Relaxed structures from a DFT study of WBr adsorbed on Si-terminated tetragonal WSi2(112) precovered with 14.5 Si per nm²

They can include metastable forms and reference structures, such as a clean host or a free molecule. Learned potentials proposed many of the starting structures, and made any amorphous part.

A slab (BrSi78W25), relaxed in rev-vdW-DF2 with the first 48 atoms held:
104
Lattice="12.8777 0 0 -3.2607 9.6582 0 0 0 25" pbc="T T F"
Si 3.079 3.092 6
Si 9.518 3.092 6
Si -0.154 6.311 6
Si 6.285 6.311 6
Si 3.051 9.531 6
Si 9.49 9.531 6
Si 5.51 2.3 6.67
Si 11.949 2.3 6.67
Si 2.276 5.519 6.67
Si 8.715 5.519 6.67
Si -0.957 8.739 6.67
Si 5.482 8.739 6.67
W 1.479 1.485 7.322
W 7.918 1.485 7.322
W 4.685 4.705 7.322
W 11.124 4.705 7.322
W 1.451 7.924 7.322
W 7.89 7.924 7.322
Si 3.887 0.671 7.973
Si 10.326 0.671 7.973
Si 0.654 3.89 7.973
Si 7.093 3.89 7.973
Si 3.86 7.109 7.973
Si 10.299 7.109 7.973
Si 3.085 3.098 8.643
Si 9.524 3.098 8.643
Si -0.148 6.317 8.643
Si 6.29 6.317 8.643
Si 3.057 9.537 8.643
Si 9.496 9.537 8.643
W 5.493 2.283 9.294
W 11.932 2.283 9.294
W 2.26 5.503 9.294
W 8.699 5.503 9.294
W -0.973 8.722 9.294
W 5.465 8.722 9.294
Si 1.462 1.468 9.946
Si 7.901 1.468 9.946
Si 4.668 4.688 9.946
Si 11.107 4.688 9.946
Si 1.435 7.907 9.946
Si 7.874 7.907 9.946
Si 3.893 0.676 10.616
Si 10.332 0.676 10.616
Si 0.66 3.896 10.616
Si 7.099 3.896 10.616
Si 3.866 7.115 10.616
Si 10.304 7.115 10.616
W 3.084 3.077 11.301
W 9.514 3.078 11.263
W -0.171 6.335 11.289
W 6.299 6.321 11.336
W 3.038 9.52 11.315
W 9.493 9.534 11.255
Si 5.502 2.252 11.9
Si 11.915 2.289 11.883
Si 2.267 5.51 11.892
Si 8.726 5.494 11.894
Si 5.47 8.718 11.921
Si -1.033 8.74 11.968
Si 7.952 7.965 12.521
Si 1.461 1.474 12.636
Si 4.698 4.693 12.623
Si 7.912 1.46 12.683
Si 11.102 4.693 12.653
Si 1.44 7.946 12.671
W 10.36 0.687 13.249
W 0.642 3.947 13.151
W 7.144 3.868 13.187
W 3.863 7.105 13.261
W 10.305 7.07 13.319
W 3.868 0.698 13.351
Si -0.144 6.304 13.835
Si 9.577 3.099 13.853
Si 3.007 3.254 13.904
Si 6.283 6.229 13.948
Si 2.959 9.473 14.015
Si -0.473 1.917 14.348
Si 5.435 2.598 14.49
Si 8.641 5.461 14.499
Si 2.16 5.669 14.498
Si 5.303 9.077 14.498
Si -0.884 8.608 14.581
Si 8.595 8.785 14.715
Si 2.714 1.699 15.636
Si -0.376 4.172 15.655
Si 10.758 5.863 15.67
Si 4.648 6.099 15.678
Si 9.716 1.474 15.815
Si 7.751 3.188 15.776
Si 4.593 0.306 16.067
Si 7.191 7.156 16.097
Si 0.593 0.893 16.192
Si 3.758 3.893 16.321
Si 3.451 8.061 16.397
W -2.672 8.128 16.47
Si 1.633 5.034 16.726
Si 5.597 2.405 16.904
Si 8.616 5.329 16.923
Si -0.213 8.221 16.925
Si 5.646 8.955 16.879
Si 11.712 2.322 16.996
Si 1.71 7.14 17.737
Br 9.364 8.322 18.782

A slab (BrSi78W25), relaxed in rev-vdW-DF2 with the first 48 atoms held:
104
Lattice="12.8777 0 0 -3.2607 9.6582 0 0 0 25" pbc="T T F"
Si 3.079 3.092 6
Si 9.518 3.092 6
Si -0.154 6.311 6
Si 6.285 6.311 6
Si 3.051 9.531 6
Si 9.49 9.531 6
Si 5.51 2.3 6.67
Si 11.949 2.3 6.67
Si 2.276 5.519 6.67
Si 8.715 5.519 6.67
Si -0.957 8.739 6.67
Si 5.482 8.739 6.67
W 1.479 1.485 7.322
W 7.918 1.485 7.322
W 4.685 4.705 7.322
W 11.124 4.705 7.322
W 1.451 7.924 7.322
W 7.89 7.924 7.322
Si 3.887 0.671 7.973
Si 10.326 0.671 7.973
Si 0.654 3.89 7.973
Si 7.093 3.89 7.973
Si 3.86 7.109 7.973
Si 10.299 7.109 7.973
Si 3.085 3.098 8.643
Si 9.524 3.098 8.643
Si -0.148 6.317 8.643
Si 6.29 6.317 8.643
Si 3.057 9.537 8.643
Si 9.496 9.537 8.643
W 5.493 2.283 9.294
W 11.932 2.283 9.294
W 2.26 5.503 9.294
W 8.699 5.503 9.294
W -0.973 8.722 9.294
W 5.465 8.722 9.294
Si 1.462 1.468 9.946
Si 7.901 1.468 9.946
Si 4.668 4.688 9.946
Si 11.107 4.688 9.946
Si 1.435 7.907 9.946
Si 7.874 7.907 9.946
Si 3.893 0.676 10.616
Si 10.332 0.676 10.616
Si 0.66 3.896 10.616
Si 7.099 3.896 10.616
Si 3.866 7.115 10.616
Si 10.304 7.115 10.616
W 9.478 9.526 11.223
W 9.53 3.094 11.291
W -0.164 6.315 11.289
W 6.276 6.316 11.317
W 3.047 9.524 11.304
W 3.079 3.092 11.354
Si 5.507 2.267 11.897
Si 11.926 2.284 11.922
Si 2.236 5.495 11.947
Si 8.706 5.505 11.882
Si -1.028 8.745 11.934
Si 5.463 8.723 11.901
Si 7.935 7.99 12.541
Si 1.458 1.414 12.606
Si 4.687 4.715 12.629
Si 11.109 4.727 12.57
Si 7.919 1.461 12.668
Si 1.423 7.945 12.692
W 7.17 3.881 13.2
W 10.28 7.098 13.233
W 3.894 0.723 13.274
W 10.347 0.677 13.252
W 0.621 3.933 13.293
W 3.838 7.13 13.297
Si -0.228 6.324 13.836
Si 9.611 3.096 13.866
Si 6.302 6.258 13.876
Si 3.01 9.527 13.937
Si 2.973 3.147 14.01
Si -0.29 1.509 14.269
Si 5.478 2.542 14.492
Si 8.586 5.649 14.472
Si 5.369 8.988 14.47
Si 1.976 5.859 14.626
Si -0.94 8.677 14.561
Si 8.781 8.656 14.803
Si -1.202 4.107 15.181
Si 2.639 1.315 15.548
Si 4.804 6.112 15.673
Si 9.317 1.412 15.789
Si 7.678 3.292 15.778
Si 10.677 6.182 15.794
Si 4.818 0.411 16.014
Si 7.099 7.21 16.099
Si 3.353 7.969 16.083
Si 4.005 3.968 16.158
Si 0.684 0.091 16.402
W 0.46 2.596 16.361
Si -0.822 7.938 16.824
Si 8.563 5.39 16.901
Si 1.413 6.803 16.875
Si 5.439 8.921 16.903
Si 11.118 2.347 16.992
Si 5.68 2.476 16.962
Si 1.866 4.546 16.991
Br 1.64 2.759 18.777

A slab (BrSi78W25), relaxed in rev-vdW-DF2 with the first 48 atoms held:
104
Lattice="12.8777 0 0 -3.2607 9.6582 0 0 0 25" pbc="T T F"
Si 3.079 3.092 6
Si 9.518 3.092 6
Si -0.154 6.311 6
Si 6.285 6.311 6
Si 3.051 9.531 6
Si 9.49 9.531 6
Si 5.51 2.3 6.67
Si 11.949 2.3 6.67
Si 2.276 5.519 6.67
Si 8.715 5.519 6.67
Si -0.957 8.739 6.67
Si 5.482 8.739 6.67
W 1.479 1.485 7.322
W 7.918 1.485 7.322
W 4.685 4.705 7.322
W 11.124 4.705 7.322
W 1.451 7.924 7.322
W 7.89 7.924 7.322
Si 3.887 0.671 7.973
Si 10.326 0.671 7.973
Si 0.654 3.89 7.973
Si 7.093 3.89 7.973
Si 3.86 7.109 7.973
Si 10.299 7.109 7.973
Si 3.085 3.098 8.643
Si 9.524 3.098 8.643
Si -0.148 6.317 8.643
Si 6.29 6.317 8.643
Si 3.057 9.537 8.643
Si 9.496 9.537 8.643
W 5.493 2.283 9.294
W 11.932 2.283 9.294
W 2.26 5.503 9.294
W 8.699 5.503 9.294
W -0.973 8.722 9.294
W 5.465 8.722 9.294
Si 1.462 1.468 9.946
Si 7.901 1.468 9.946
Si 4.668 4.688 9.946
Si 11.107 4.688 9.946
Si 1.435 7.907 9.946
Si 7.874 7.907 9.946
Si 3.893 0.676 10.616
Si 10.332 0.676 10.616
Si 0.66 3.896 10.616
Si 7.099 3.896 10.616
Si 3.866 7.115 10.616
Si 10.304 7.115 10.616
W 9.487 9.53 11.236
W 3.084 3.094 11.302
W 9.518 3.084 11.259
W -0.158 6.321 11.269
W 3.049 9.513 11.308
W 6.283 6.321 11.373
Si 5.524 2.257 11.923
Si 11.945 2.272 11.9
Si 2.261 5.503 11.915
Si 8.701 5.506 11.929
Si 5.465 8.726 11.914
Si -1.028 8.755 11.939
Si 1.45 1.461 12.579
Si 4.683 4.695 12.62
Si 11.119 4.69 12.599
Si 7.964 7.98 12.587
Si 7.928 1.453 12.683
Si 1.422 7.939 12.679
W 3.859 0.71 13.237
W 10.381 0.709 13.223
W 7.166 3.84 13.228
W 0.66 3.916 13.187
W 10.319 7.103 13.247
W 3.823 7.1 13.318
Si 9.64 3.097 13.81
Si -0.201 6.245 13.81
Si 2.964 3.077 13.93
Si 3.045 9.516 13.945
Si 6.213 6.313 13.966
Si -0.483 1.855 14.456
Si 5.328 2.764 14.519
Si -0.734 8.536 14.527
Si 5.493 8.909 14.501
Si 8.959 5.38 14.561
Si 2.068 5.638 14.639
Si 8.921 8.792 14.763
Si 2.748 1.231 15.584
Si 7.844 2.872 15.6
Si -0.473 4.131 15.612
Si 4.499 5.89 15.748
Si 9.741 1.325 15.771
Si -1.88 6.124 15.828
Si 5.135 0.716 15.907
W 6.923 5.142 16.01
Si 7.223 7.603 16.054
Si 3.429 7.942 16.112
Si 0.519 0.585 16.298
Si 3.467 3.722 16.306
Si 1.276 6.998 16.66
Si -0.854 8.09 16.915
Si 5.505 9.029 16.949
Si 11.69 2.231 16.968
Si 1.394 4.702 16.992
Si 5.633 2.911 17.099
Si 9.19 5.086 17.06
Br 6.154 5.136 18.589
